First-principles data

## solid Sn3(Me)6S3, molecular solid, SG P43212, 4 f.u./primitive cell
rev-vdW-DF2 results
lowest zone-center optical phonon frequency: 12 1/cm

## solid Au(C9H18N2)(hmds) (C9H18N2 has SMILES CC(C)N1[C-]=[N+](C(C)C)CC1), molecular crystal, sp. gr. C2/c, Z(primitive) = 2
rev-vdW-DF2 results
lowest zone-center optical phonon frequency: 20 1/cm

## solid In2(C8H18As)2(Et)4 (C8H18As has SMILES CC(C)(C)[As-]C(C)(C)C), molecular crystal, space group P2/c, 2 formula units per primitive cell
rev-vdW-DF2 results
lowest zone-center optical phonon frequency: 16 1/cm